DFT results

According to DFT (r2SCAN), La3Cu3Ga [Cmcm] has a ρλ figure of merit along the worst transport axis of 25.1 ×10⁻¹⁶ Ω m².

According to r2SCAN+rVV10, Sr2AuGaP [P21/m] has a mean Bader basin volume V_Bader of Sr of 20.7 Å³, a mean Bader basin volume V_Bader of Au of 36.4 Å³, a mean Bader basin volume V_Bader of Ga of 17.2 Å³ and a mean Bader basin volume V_Bader of P of 38.5 Å³.

At the DFT (r2SCAN) level, Pd2RhSb [F-43m] shows a reflectance at 450 nm of 44 %, a reflectance at 550 nm of 52 %, a reflectance at 633 nm of 61 % and a reflectance at 650 nm of 62 %.

At the DFT (r2SCAN) level, Hf₅Al₂C₃ [#166] shows a CIE 1976 lightness of 72, a CIELAB a* of 5, a b* value of 1 and a C* (CIELAB color) of 5.

According to DFT (r2SCAN), Hf2ZrIn [P4/mmm] has a bandwidth of hyperbolic dispersion of 0.00 eV and an avg. Im ε_inter for λ from 800 to 2500 nm of 49.

At the DFT (r2SCAN) level, LuNiC2 [Amm2] shows a ρλ figure of merit along the worst transport axis of 67.4 ×10⁻¹⁶ Ω m².

According to DFT (r2SCAN), NH4RbBr2 [I41/amd] has a hole eff. mass (ab plane) of 3.5 m_e and an effective hole mass along the crystallographic c axis of 4.0 m_e.

At the DFT (r2SCAN) level, SrMgAl2Sn [Imm2] shows a minimum Al–Al interatomic distance of 2.71 Å, a minimum aluminum–tin bond distance d_min of 2.71 Å, a minimum magnesium–aluminum bond distance d_min of 2.76 Å and a minimum strontium–tin bond distance d_min of 3.52 Å.

At the DFT (r2SCAN) level, Ni₅Pd₄ [#139] shows a mean Bader basin volume V_Bader of Ni of 10.8 Å³ and a mean Bader basin volume V_Bader of Pd of 15.0 Å³.

According to DFT (r2SCAN), CsP₃O₈ [#147] has an E(VB) − E(VB−1) of 0.00 eV.

At the DFT (r2SCAN) level, Sc₃NbAl₈ [#160] shows an average net Bader charge per Sc atom of 1.37 e, an average net Bader charge per Nb atom of 0.15 e and an average net Bader charge per Al atom of -0.53 e.

At the r2SCAN+U level, Bi₃WO₇ [#5] shows an oxygen 2p occupation number per atom of 5.0 and a barycentre of the filled part of the O 2p band referenced to the valence band edge E_v of -4.20 eV.

According to DFT (r2SCAN), Ba₃P₄O₁₃ [#1] has an E(VB) − E(VB−1) of 0.09 eV.

At the DFT (r2SCAN) level, LaCeNi2Ge4 [Amm2] shows a germanium 4p occupation number per atom of 2.8 and a centroid of the occupied Ge 4p PDOS (E_F = 0) of -3.12 eV.

According to r2SCAN+rVV10 shifted to the HSE06 gap, RbLiHg₂Cl₆ [#148] has an ordinary refractive index at 589 nm of 1.82 and a refractive index for 589 nm light polarised parallel to the c-axis of 1.78.

At the r2SCAN shifted to the HSE06 gap level, Ag2F3 [C2/c] shows a n (E ∥ b, λ = 589 nm) of 2.33, a refractive index n for 589 nm light polarised at 23° to the c axis of 2.56 and a refractive index n at 56° from [100] (λ = 589 nm) of 3.26.

According to r2SCAN+rVV10 shifted to the HSE06 gap, Ba₃SeS₂ [#164] has an E_onset (direct absorption, α = 1/μm) of 3.13 eV, a calculated E_onset − E_g of 0.19 eV, an E_onset (direct absorption, α = 10/μm) of 3.41 eV, a direct absorption coefficient at 589 nm of 0.00 per μm and a maximum theoretical PV efficiency for a 0.5-micrometer-thick absorber (direct absorption only) of 3.0 %.

At the DFT (r2SCAN) level, FeCo₆Ge₃ [#11] shows a ΔH_f of 0.00 eV/atom.

At the DFT (r2SCAN) level, Ca2Zn2Ga [Immm] shows a ΔH_f of -0.38 eV/atom.

According to DFT (r2SCAN), ScZrPtCu [F-43m] has a K_0 of 137 GPa.

According to DFT (r2SCAN), Y₃Ir₂PtIn₃ [#189] has a bandwidth of hyperbolic dispersion of 0.00 eV and an avg. Im ε_inter for λ from 800 to 2500 nm of 36.

According to hybrid DFT (HSE06), La₄GeTeS₂ [#10] has a calculated band gap E_g of 0.00 eV.

According to r2SCAN shifted to the HSE06 gap with spin–orbit coupling, Sr2UO2N2 [I4/mmm] has a static index of refraction (electronic only) of 2.37, an optical permittivity ε_opt of 5.63, a real part of the complex refractive index at 589 nm of 2.63, a zero-frequency electronic birefringence Δn(0) of 0.359, a birefringence Δn at 589 nm of 0.618 and an E_onset (direct absorption, α = 1/μm) of 2.03 eV.

According to r2SCAN+rVV10 shifted to the HSE06 gap, BaLaCl₅ [#15] has a refractive index n for 589 nm light polarised at 42° to the c axis of 1.84, a n (E ∥ b, λ = 589 nm) of 1.88 and a refractive index n at 45° from [100] (λ = 589 nm) of 1.88.

According to r2SCAN+rVV10, C₄H₁₆B₅NO₁₁ [#1] has a calculated band gap E_g of 6.02 eV.

At the r2SCAN+rVV10 level, LiPb₂GaCl₆ [#146] shows a conduction-band density-of-states effective mass of 4.4 m_e, a conduction-band effective DOS at 300 K of 2.3e+20 cm^-3, an energy separation to the next conduction band of 0.13 eV, an effective mass of holes of 4.1 m_e, a hole density-of-states effective mass of 4.6 m_e and an effective DOS N_v (T = 300 K) of 2.5e+20 cm^-3.

According to r2SCAN shifted to the HSE06 gap, Ra₆ThO₈ [#225] has an E_onset (direct absorption, α = 10/μm) of 4.58 eV, a direct absorption coefficient at 589 nm of 0.00 per μm and a maximum theoretical PV efficiency for a 0.5-micrometer-thick absorber (direct absorption only) of 0.3 %.

According to DFT (r2SCAN), Y₇Ga₃N₂ [#65] has a principal EFG component V_zz at the N site of -1.63 ×10²¹ V/m², a N-site field-gradient asymmetry parameter of 0.54, an unsigned quadrupole coupling constant (QCC) of N of 0.808 MHz and a position of the highest-frequency peak in the nitrogen NQR spectrum of 0.716 MHz.

According to DFT (r2SCAN), AgSnGeS₄ [#74] has a modulus of rigidity of 14.5 GPa, a tensile modulus of 40.5 GPa, a negative ratio of transverse to axial strain of 0.40, a ρ of 4.68 g cm⁻³, an inverse volume compressibility of 66.4 GPa and a universal elastic anisotropy (A_U) of 2.2.

At the DFT (r2SCAN) level, Mg₈PtIn₂ [#71] shows a CIE 1976 lightness of 89, a CIELAB a* of -1, a b* value of -1 and a C* (CIELAB color) of 1.

At the DFT (r2SCAN) level, YNiAu [C2/m] shows a DOS(E_F) (with SOC) of 0.68 per eV per atom.

According to DFT (r2SCAN), LaYFe10 [Pmmm] has a calculated band gap E_g of 0.00 eV.